trigonal Eu2TeI2 (P-3m1)
functional: r2SCAN+rVV10
net magnetization: 2.80 μ_B/atom

Ba2Cu3O4F2 (I4/mmm)
functional: r2SCAN meta-GGA
Weiss temperature θ_W: -150 K

triclinic C4H9CaCl2N3O11 (P-1)
functional: r2SCAN+SOC
r2SCAN-calculated gap including spin-orbit effects: 4.05 eV

FeUCl6 (C2/m)
functional: r2SCAN+U+rVV10
energy above the convex hull: 56 meV per atom
mass per unit volume: 4.05 g/cc
ΔH_f (incl. SOC): -1.726 eV atom⁻¹

monoclinic Cs2PaNpS4 (P2/m)
functional: r2SCAN+rVV10
shortest Pa–S bond length: 2.76 angstrom
shortest Np–S bond length: 2.83 angstrom
shortest Cs–S bond length: 3.44 angstrom

orthorhombic Mg3RhAg (Cmcm)
functional: r2SCAN meta-GGA
spectral position of the reflectivity minimum: 520 nm
reflectance at the dip: 48 %

Ba2Mg5Zn4 (C2/m)
functional: r2SCAN meta-GGA
real part of the relative permittivity at 633 nm: -11
optical dielectric constant (imaginary part, 633 nm): 15

monoclinic Sc6GaP2Se3 (C2/m)
functional: r2SCAN meta-GGA
remark: metallic, and in good metals electrons carry most of the heat
bulk modulus divided by modulus of rigidity: 1.57
longitudinal speed of sound: 6.04 km s⁻¹
shear-wave speed c_s: 3.54 km s⁻¹
average sound velocity: 3.93 km s⁻¹
θ_Debye: 431 K
κ_min: 0.99 W/m·K

orthorhombic LaCo2GaC (Cmcm)
functional: r2SCAN meta-GGA
occupied Ga 4s band centre relative to E_F: -6.72 eV
Ga 4p electron count per atom (filled states): 2.4
occupied Ga 4p band centre relative to E_F: -2.58 eV
C 2p electron count per atom (filled states): 3.2
occupied C 2p band centre relative to E_F: -3.66 eV

orthorhombic LaMgInSn (Pmmm)
functional: r2SCAN meta-GGA
La 5d electron count per atom (filled states): 2.7
occupied La 5d band centre relative to E_F: -2.03 eV
La 4f electron count per atom (filled states): 0.1
occupied La 4f band centre relative to E_F: -1.09 eV
In 5s electron count per atom (filled states): 1.3
occupied In 5s band centre relative to E_F: -5.21 eV

trigonal NiAgSn2 (P-3m1)
functional: r2SCAN meta-GGA
imaginary part of the interband dielectric function at 0.5 eV: 70
imaginary part of the interband dielectric function at 0.75 eV: 46
imaginary part of the interband dielectric function at 1 eV: 34
imaginary part of the interband dielectric function at 1.25 eV: 25
imaginary part of the interband dielectric function at 1.5 eV: 16
imaginary part of the interband dielectric function at 2 eV: 17

Ba4YSn3O12 (Im-3m)
functional: r2SCAN meta-GGA
electronic DOS at the Fermi energy: 0.37 per eV per atom

tetragonal Zr4RhIr (I422)
functional: r2SCAN meta-GGA
average interband ε₂ between 800 and 2500 nm: 50

tetragonal La5Rh2Ga (I4/mcm)
functional: r2SCAN meta-GGA
ΔE_f: -0.61 eV atom⁻¹

orthorhombic NbCrB3 (Cmcm)
functional: r2SCAN meta-GGA
niobium 4d density of states at the Fermi energy per eV per niobium atom: 0.47
chromium 3d density of states at the Fermi energy per eV per chromium atom: 1.05
boron 2p density of states at the Fermi energy per eV per boron atom: 0.075

TiNbGe (P-62m)
functional: r2SCAN meta-GGA
colour parameter L*: 82
a* value: -2
CIELAB b*: 18
CIELAB chroma C*: 18